harmonic transition-state theory on RPBE//rev-vdW-DF2 run on elementary step (CH3)3CNH2* → CH3C(CH2)(CH3)NH2* + H* on EtCp-covered Ru(0001) (1.9 EtCp nm⁻²), lateral cell area: 1.59 nm² (remark: may be too fast, as any rise to the separated fragments isn't counted; the reactant is unbound in this method, so this means little) finished: log10(kf/s⁻¹) at 200 °C = 3.8, log10(kf/s⁻¹) at 300 °C = 5.3, log10(kf/s⁻¹) at 400 °C = 6.4
ωB97M-V//PBE0-D3(BJ) run on gas-phase reaction Zr(NHtBu)(OMe)3 → Zr(OMe)3 + NHtBu (remark: not checked against measurements) finished: bond dissociation enthalpy, ΔH_298 = 387.9 kJ/mol, Gibbs energy change on reaction at 298 K and 1 bar = 329 kJ/mol, Gibbs energy change on reaction at 500 K and 1 bar = 285 kJ/mol, Gibbs energy change on reaction at 700 K and 1 bar = 241 kJ/mol
PBEsol ΔSCF on r²SCAN+rVV10 geometries run on bare, unpassivated (-111) surface of the monoclinic polymorph of HfO2, C atom (bonded to 3 H and Si; one of 3 alike) of intact adsorbed SiMe3(NMe2), adsorbate coverage of 0.76 per nm² (remark: its lab check passed, but had no case like this) finished: C 1s core-electron binding energy (CEBE) from the adsorbate-free substrate's vacuum level on a scale anchored to one measured line = 289.94 eV
CCSD(T)//PBE0-D3(BJ) run on gas-phase reaction BMe3 + HF → BMe2F + CH4 finished: ΔH(298 K) of reaction = -148.9 kJ/mol
r²SCAN+rVV10 run on vitreous Al2O3, reaction Al-O + HF → Al-F + H-O of one molecule with one Al-O bond, in the reaction product formed at one typical 1.79 Å bond, where the attacked Al had 4 O ligands and the departing O bound 3 Al at 125° and 134° to that bond (remark: a learned potential made the glass; other bonds change too; the molecule falls apart with no barrier; the attacked bond doesn't fully break) finished: separation between the Al under attack and the departing O = 2.20 Å, distance of the molecule's fluorine atom from the attacked aluminum atom = 1.77 Å, distance between the F of the molecule and the transferred H = 2.07 Å, distance of the transferred hydrogen atom from the leaving oxygen atom = 1.00 Å
HISS run on SiO2 on (001) silicon, Si dangling bond (backed by three Si, a model of the Pb1 centre) near the interface, 0.7 Å into the Si from interface 2, Fermi level at the VBM of Si, against H2 molecules (remark: one site in one model; not checked against measurements) finished: defect formation energy from the H-passivated site, charge state +1 = 1.33 eV, defect formation energy from the H-passivated site, charge state 0 = 1.28 eV, defect formation energy from the H-passivated site, charge state -1 = 2.56 eV
HSE06 on r²SCAN geometries run on low-density a-InGaZnO4 (ρ = 5.53 g/cm³), In atom (bonded to 6 O; 3.14 Å from the defect) at interstitial H (charge +1; as a hydroxyl; nearest metals Ga at 2.3 Å, Zn at 2.6 Å, Zn at 2.7 Å, Ga at 2.9 Å and In at 3.1 Å) (remark: such values missed their lab check, which had only other elements; a learned potential made the glass) finished: ¹¹⁵In NQCC (C_Q) = 257 MHz
scalar-relativistic r²SCAN run on He + Ga system (two neutral atoms in free space), Φ = V/VC, with VC the bare-nucleus Coulomb repulsion, lowest electronic state found (remark: not checked against measurements) finished: ratio of the interatomic potential to the unscreened nuclear Coulomb repulsion at 0.3 Å = 0.176, ratio of the interatomic potential to the unscreened nuclear Coulomb repulsion at 0.35 Å = 0.140, ratio of the interatomic potential to the unscreened nuclear Coulomb repulsion at 0.4 Å = 0.114, ratio of the interatomic potential to the unscreened nuclear Coulomb repulsion at 0.45 Å = 0.0946, ratio of the interatomic potential to the unscreened nuclear Coulomb repulsion at 0.5 Å = 0.0797, ratio of the interatomic potential to the unscreened nuclear Coulomb repulsion at 0.6 Å = 0.0574